Simulation summary

Al2Nb (space group Fm-3m) by DFT (PBEsol) => theoretical E_gap 0.00 eV